First-principles data

| Crystal | System | Method | Remark | Result |
|---|---|---|---|---|
| bare cubic TaN(100), distorted | etch step HCl(g) → Cl (on 1 Ta) + H (on 1 N) (HCl splitting its H-Cl bond, starting over Ta and N), surface area of 1.54 nm² per cell | rev-vdW-DF2//r2SCAN+rVV10 | not checked against measurements; its electronic state is in doubt; the ideal slab's distortion is peculiar to this cell | reaction energy with the separated reactants as the zero of energy -1.99 eV |
| e + TiCl3(NCO) → NCO + TiCl3+ + 2e (dissociative ionization, gas phase) | - | ωB97M-V//ωB97X-D3(BJ) | not checked against measurements | thermochemical onset at 0 K 12.93 eV |
| otherwise H-terminated 4H-SiC(11-20) | reaction SiCl2(g) → SiCl2* (addition to dangling bonds; one Si atom bonds to the bare site) at a bare Si atom, neighbouring C site occupied by H, cell area 1.07 nm² | rev-vdW-DF2//r2SCAN+rVV10 | not checked against measurements | reaction energy with the separated reactants as the zero of energy, to the product -1.64 eV |
| Chevrel phase LiMo6S8 | r²SCAN geometry | r2SCAN + spin-orbit coupling | - | a-axis ρ₀λ figure of merit in the constant-mean-free-path approximation 39.4 ×10⁻¹⁶ Ω m²; product of bulk resistivity and electron mean free path for current along c, with constant mean free path 28.8 ×10⁻¹⁶ Ω m²; ρλ product (constant mean free path, from the direction-averaged conductivity) 35.1 ×10⁻¹⁶ Ω m² |
| 4H-SiC slab with SiO2-covered polar surfaces | O atom (bonded to 1 H at 0.96 Å and 1 Si at 1.60 Å with an angle of 120°; 3.3 Å into the amorphous SiO2 from the interface at the Si face (0001) of 4H-SiC) in a stack | PBEsol ΔSCF on HSE06 geometries | atoms' shifts narrowly missed their lab check; one small model of the interface | O 1s BE shift (reference: mean peak position inside the amorphous SiO2 film) -0.49 eV; initial-state contribution to the O 1s core-level shift relative to the mean line inside the amorphous SiO2 -0.69 eV; O 1s final-state shift vs. the mean BE inside the a-SiO2 layer 0.20 eV |
| amorphous In-Ga-Zn oxide (In:Ga:Zn = 1:3:6) | O atom (bonded to 1 In, 1 Ga and 1 Zn; 2.32 Å from the defect) at an O vacancy (charge +2; the missing O was bonded to 2 Ga and 1 Zn; nearest metals Ga at 1.8 Å, Zn at 2.0 Å, Ga at 2.7 Å, Zn at 3.0 Å and Zn at 3.5 Å) | DFT-r2SCAN | not checked against measurements; a learned potential made the glass; includes a lasting rearrangement of the glass; without the cell's charged background, about 0.2 eV higher per unit of positive charge; with the core hole its sign may differ | initial-state O 1s binding energy relative to the average for oxygen in the defect-free film -0.02 eV; initial-state ΔBE(O 1s) vs. the same atom without the defect 0.17 eV |
| junction of two B20-phase CoSi(001) electrodes separated by a layer of N with an areal density of 7.8 atoms nm⁻² | stacking from bottom to top, close-packed rows parallel | DFT-r2SCAN | this method missed its lab check; an idealized interface; the parted faces rebuild; a lower structure may exist | work of separation for the easiest cleavage plane 2.35 J m-2 |
| a-HfO2 (6.7 OH/nm²) | H2O adsorbed on a full inhibitor layer of pyrrole (bound by pyrrole + OH* → C4H4N* + H2O; 3.3 per nm²), A = 1.19 nm² per cell | r2SCAN+rVV10 | one patch of a glass that a learned potential made | Δμz of the cell on adsorption, with z along the outward normal and positive meaning positive end outward 0.25 e Å; zero-point energy correction to the adsorption energy 0.11 eV; entropy change upon adsorption within the harmonic approximation, T = 250 °C, p = 1 bar -151 J/(mol K) |
| Ru interstitial in a-Ta50N32O18 | largest-void insertion with ionic relaxation, mean of the per-site values | DFT-r2SCAN | this method missed its lab check; a learned potential made the glass; other atoms move most in some hops; the glass settled further at some sites; single hops understate the barrier to diffusion | minimum single-hop barrier 1.69 eV; insertion energy at the transition state of the easiest hop, with respect to bulk Ru 2.24 eV |
| gallium arsenide | O at an interstitial site (O(i)), global-minimum configuration found for each charge state | DFT-HSE06 | - | CTL (0/-2) referenced to the valence band edge, cell volume changed hydrostatically by -1.5% 1.247 eV; charge transition level ε(0/-2) relative to the VBM at -2% biaxial strain in the (001) plane, most favorable defect orientation 1.162 eV; ε(0/-2) − E_VBM for the lowest-energy orientation under [110] uniaxial stress at -1% strain 1.218 eV |
| Cu interstitial in a-La2O3 | EF − E_VBM = Eg/2 | HSE06 on r2SCAN geometries | not checked against measurements; a learned potential made the glass | charge state with the lowest formation energy 1 e |
| Si dangling bond back-bonded to three N atoms near the interface of Si3N4 on the polar faces of GaN | 5.1 Å into the amorphous Si3N4 from interface 2, the N face, (000-1), of GaN against Si3N4, total charge 0, reaction: Si-H + H′2 → Si-H′ + HH′ | DFT-r2SCAN | one path at one site in one model; not checked against measurements | energy of reaction (final minus initial state) 0.00 eV |
| elementary step Mo(C2H4)Cl3* + * → MoCl3* + C2H4* on Mo(110) | - | optB88-vdW//rev-vdW-DF2 | the same calculation in rev-vdW-DF2 missed its lab check; further bonds break past the saddle | activation energy from the adsorbed reactant 0.56 eV |
| aqueous-phase reaction of HF, aided by H3O⁺, with the silicon nitride model compound Si(NH2)3-NHSi(NH2)3 to break the Si–N bond | 3 extra explicit H2O, [preassociated etchant] = 1 M, associative mechanism | r2SCAN-D4/SMD//B3LYP-D4 | this method missed its lab check; in ωB97M-V/SMD it lies below a neighboring minimum, so is no barrier from that side | Gibbs energy of the sixth transition state relative to the separated reactants (H transfer, 25 °C) -141.7 kJ/mol |
| electron-impact ion-pair formation from gas-phase PF2Br giving PF2⁺ and Br⁻ | - | r2SCAN-D4//ωB97X-D3(BJ) | not checked against measurements | thermochemical onset at 0 K 8.72 eV |
| MoO2(NH3)Cl2_ads → MoO2Cl2_ads + NH3_ads on Mo2N(001) (β phase, Mo/N surface termination) | - | RPBE//rev-vdW-DF2 | - | activation energy from the adsorbed reactant 0.70 eV |